DFT results

When BaFeO6Sn2 (P4/mmm, no. 123) is calculated with PBE, the net moment is 0.40 μB per atom. When Bi4GdLa3Pt4 (P-43m, no. 215) (uniaxial strain ε = -0.75% along [001]) is calculated with PBE, the net moment is 0.58 μB per atom. We ran RPBE on AlBi2FeO6 (R3, no. 146) and found that its net moment is 0.50 μB per atom. We ran PBE+U on Cr4CuO8Zn (F-43m, no. 216) and found that its net moment is 0.79 μB per atom. We ran PBEsol on CoMgO2 (Pmc21, no. 26) and found that its net moment is 0.00 μB per atom. When KSbCrO3 (Imm2) is calculated with PBE, the net moment is 0.50 μB per atom. When Co3MgO4 (Pmm2, no. 25) (under 10 GPa pressure) is calculated with PBE, the net moment is 0.83 μB per atom. When CoHfLi2P2 (P-4m2, no. 115) is calculated with WC, the net moment is 0.11 μB per atom. When FeNaO6Sn2 (C2/c, no. 15) is calculated with optB88-vdW (remark: not the ground state), the net moment is 0.50 μB per atom. We ran PBE+U on Li4TlCrO4 (Fmm2) and found that its net moment is 0.30 μB per atom. We ran PBEsol on Ba2FeO6Ta (P4/mmm, no. 123) (-4.5% strain along the [110] axis, no transverse cell relaxation) (remark: not the ground state) and found that its net moment is 0.37 μB per atom. We ran PBE on CoFe2Ni2Pt3 (Pmm2, no. 25) and found that its net moment is 1.30 μB per atom.